DFT results

GGA-PBEsol gives the (11-20) ordered Cd0.5Zn0.5S0.5Se0.5 surface (space group R3m, rhombohedral) (10.0 Å thin film) an EA of 4.20 eV.
PW91 predicts that a freestanding sheet of PbFI (biaxially strained in-plane by +1.5%) has an EA of 4.39 eV.
GGA-PBEsol gives the (100) ordered In0.6Al0.4As surface (space group Imm2, orthorhombic) (4.2 Å thin film) an EA of 3.75 eV.
LDA+SOC predicts that a freestanding sheet of bulk Janus 3R-MoSSe (2 ML) (remark: doubtful) has an EA of 3.89 eV.
optB88-vdW predicts that the (101) Bi2O2Se surface (space group I4/mmm, tetragonal) (7.4 Å thin film) has an EA of 3.13 eV.
GGA-PBEsol predicts that the (111) surface of antifluorite Mg2Sn (space group Fm-3m) (15.6 Å film) has an EA of 3.19 eV.
WC predicts that the (001) HfGeO4 surface (space group P2/c, monoclinic) (7.4 Å thin film) has an EA of 2.98 eV.
GGA-PBE gives the (111) cubic CdF2 surface (15.8 Å thin film) an EA of 5.23 eV. Experiment gives CdF2 (fluorite, Fm-3m) an electron affinity of 4 eV (single crystal, photoemission yield).
GGA-PBEsol gives the (110) surface of K2RbCl3 (space group I4/mmm) (12.7 Å film) an EA of 1.23 eV.
PBE+D3(BJ) predicts that a freestanding sheet of ordered InTe0.5Se0.25S0.25 (space group Pm, monoclinic) (1L) has an EA of 4.20 eV.
GGA-PBE predicts that the (110) BeZnO2 surface (space group I-42d, tetragonal) (6.1 Å thin film) has an EA of 3.61 eV.
HSEsol gives the (11-20) PbCdSeTe surface (space group R3m, rhombohedral) (6.4 Å thin film) an EA of 3.18 eV.
DFT-LDA predicts that a sheet of CdGeI4 (space group Pm) (2 layers) has an EA of 3.93 eV.
DFT-LDA predicts that the (010) surface of thenardite (Na2SO4) (space group Fddd) (12.2 Å film) has an EA of 2.47 eV.
r²SCAN predicts that a freestanding sheet of Mo3SeS2Te3 (remark: doubtful) has an EA of 3.51 eV.
PBE+D3 predicts that the (001) K3Cl2Br surface (space group Immm, orthorhombic) (13.8 Å thin film) has an EA of 1.45 eV.